Computed values

HISS predicts that H interstitial near the amorphous La2O3/amorphous SiO2 interface (host a-SiO2, depth from interface 2: 3.5 Å, bonded neighbors: 1 O at q = +1, 1 Si at q = -1) (remark: one site in one model; includes a wider rearrangement of the stack; its depth differs with its charge; the same calculation in HSE06 missed its lab check) has a Fermi level above the amorphous La2O3 VBM at which charge states +1 and -1 have equal formation energy of 3.77 eV.